r²SCAN gives Cl at infinite dilution in Ti₃VC₄ (space group Cmmm, #65) a ΔH_sol(Cl on C site) of 0.43 eV, a ΔH_sol(Cl on C site) at saturation of 2.48 eV and a volume change per Cl atom substituting for C of 11.6 Å^3. r²SCAN predicts that Cl at infinite dilution in V₁₂Al₃C₈ (space group P6₃/mcm, #193) has a ΔH_sol(Cl on C site) of 2.32 eV, a ΔH_sol(Cl on C site) at saturation of 4.79 eV and a volume change per Cl atom substituting for C of 10.4 Å^3.